NaAs4N3O6 (P6/mmm); HSE06+BSE; binding energy of the lowest zero-momentum exciton 1.252 eV; optical reflectivity at a wavelength of 589 nm 11.46 %; RI at 589 nm 2.023
pyrochlore-type Zr2La2O7, +2% biaxial strain in the (001) plane; HSE06+BSE (remark: doubtful); binding energy of the lowest zero-momentum exciton 0.441 eV; refractive index at λ = 589 nm from the Bethe–Salpeter equation 2.143
bcc Ar, at 2 GPa; HSE06+BSE; binding energy of the lowest zero-momentum exciton 1.829 eV; spectral position of the lowest-energy bright exciton 8.745 eV; refractive index at λ = 589 nm from the Bethe–Salpeter equation 1.501; vs experiment: Ar (fcc, Fm-3m) at ambient pressure: exciton binding energy 2.36 eV (Wannier series Rydberg, fitted for n >= 2); Ar (solid, Fm-3m) at ambient pressure: refractive index 1.29 (20 K)
RbSbF4 (C2), on the lattice of CsSbF4; HSE06+BSE; binding energy of the lowest zero-momentum exciton 1.955 eV; spectral position of the lowest-energy bright exciton 3.849 eV; refractive index at λ = 589 nm from the Bethe–Salpeter equation 1.662